Calculated properties

Formula, System, Method, Remark, ¹⁷O NMR quadrupolar coupling parameter C_Q [MHz]
amorphous In-Ga-Zn oxide (In:Ga:Zn = 2:1:2), "O atom (bonded to 3 In and 1 Zn; to 2 In and 1 Zn without the defect; 2.45 Å from the defect) at interstitial H (charge -1; as H on metal; nearest metals In at 1.9 Å, In at 2.0 Å, Zn at 3.1 Å, Zn at 3.2 Å and In at 3.3 Å)", HSE06 on r2SCAN geometries, such values missed their lab check; a learned potential made the glass; the structure isn't a minimum in HSE06; usually not the lowest form at this charge, 2.41
reduced-density amorphous InGaZnO₄ (ρ = 4.75 g cm⁻³), "O atom (bonded to 4 In; 2.59 Å from the defect) at an O vacancy (charge +2; the missing O was bonded to 3 In; nearest metals In at 2.4 Å, In at 2.6 Å, In at 2.9 Å, Zn at 3.1 Å and In at 4.0 Å)", HSE06 on r2SCAN geometries, such values missed their lab check; a learned potential made the glass, 4.02
amorphous In-Ga-Zn oxide (In:Ga:Zn = 2:2:1), "O atom (bonded to 2 In, 1 Ga and 1 Zn; 3.67 Å from the defect) at interstitial H (charge +1; as a hydroxyl; nearest metals In at 2.3 Å, Ga at 2.6 Å, In at 2.6 Å, In at 2.7 Å and Ga at 2.9 Å)", HSE06 on r2SCAN geometries, such values missed their lab check; a learned potential made the glass, -1.52
amorphous 3:1:2 indium-gallium-zinc oxide, "O atom (bonded to 1 In, 1 Ga and 2 Zn; 3.58 Å from the defect) at interstitial H (charge +1; as a hydroxyl; nearest metals Zn at 2.3 Å, Zn at 2.5 Å, Zn at 2.5 Å, In at 2.6 Å and In at 2.7 Å)", HSE06 on r2SCAN geometries, such values missed their lab check; a learned potential made the glass, -3.31
a-InZnO (In:Zn = 1:1), "O atom (bonded to 1 In and 3 Zn; 3.33 Å from the defect) at an O vacancy (charge 0; the missing O was bonded to 3 In and 1 Zn; nearest metals Zn at 1.8 Å, In at 2.0 Å, In at 2.5 Å, In at 2.7 Å and Zn at 2.8 Å)", LAK on r2SCAN geometries, "such values missed their lab check; a learned potential made the glass; the sign means little, as η is near 1", -1.40
amorphous 3:2:1 indium-gallium-zinc oxide, "O atom (bonded to 2 In, 1 Ga and 1 Zn; 2.43 Å from the defect) at an O vacancy (charge 0; the missing O was bonded to 2 In and 2 Ga; nearest metals In at 1.9 Å, Ga at 2.2 Å, In at 2.3 Å, Ga at 2.4 Å and In at 2.9 Å)", LAK on r2SCAN geometries, such values missed their lab check; a learned potential made the glass, 2.98
amorphous In₂O₃, "O atom (bonded to 4 In; 3.18 Å from the defect) at an O vacancy (charge +2; the missing O was bonded to 4 In; nearest metals In at 2.1 Å, In at 2.2 Å, In at 2.9 Å, In at 3.0 Å and In at 3.9 Å)", LAK on r2SCAN geometries, such values missed their lab check; a learned potential made the glass, -3.10
amorphous Ga2O3, "O atom (bonded to 3 Ga at 1.86 to 1.89 Å) (the 3rd highest in coupling of 3 such), defect-free, quenched sample 1", LAK on r2SCAN geometries, such values missed their lab check; a learned potential made the glass, 4.94
amorphous 1:3:2 indium-gallium-zinc oxide, "O atom (bonded to 3 Ga and 1 Zn at 1.93 to 2.09 Å), defect-free, melt-quenched sample 2", HSE06 on r2SCAN geometries, "such values missed their lab check; a learned potential made the glass; the sign means little, as η is near 1", 1.65